thermal ALD of TaSi2 on Si-terminated TaSi2(10-12) from TaCl5, then SiH3N(CH3)2, doses: 10 Pa for 2 s then 100 Pa for 10 s, with 5 s purges / a mean-field microkinetic model on optB88-vdW//rev-vdW-DF2 (worse than guessing on published processes) (remark: this model missed its lab check; some by-products' volatility is assumed; saturation is unsure, as dense layers rebuild the surface; self-limited growth, with solid C favoured) / net Si growth per cycle (300 °C) 1.0 atoms/nm² / net Ta growth per cycle (300 °C) 0.52 atoms/nm² / net Si growth per cycle (400 °C) 5.8 atoms/nm² / net Ta growth per cycle (400 °C) 2.9 atoms/nm²
Pd at the coincidence boundary between Cu (111) and Ru (0001), substituting on the most compressed Cu site, one solute atom per 0.72 nm², matched at 13:12 surface cells, rotated by 16.1°, Ru strained by -2.7% and -2.7% / r2SCAN meta-GGA (remark: not checked against measurements; an idealized interface, with no sites tried inside the Ru) / segregation energy from a substitutional site in bulk Cu (negative if bound) 0.07 eV
the CsCl-type RuAl(110) / 3.2 O atoms per nm² / CsCl-type RuAl(110) junction, listed from the bottom up, close-packed rows parallel / DFT (PBEsol) (remark: the same calculation in r2SCAN missed its lab check; an idealized interface) / work of separation (at the weakest cut) 3.90 J/m²
CH3C(CH2)OH adsorbed on the Co (0001) facet / detailed balance with unit sticking on optB88-vdW//rev-vdW-DF2 (remark: the same calculation in rev-vdW-DF2 missed its lab check on binding energies) / log10 of the desorption rate constant in s⁻¹ (200 °C) 6.6 / log10 of the desorption rate constant in s⁻¹ (300 °C) 8.6 / log10 of the desorption rate constant in s⁻¹ (400 °C) 9.9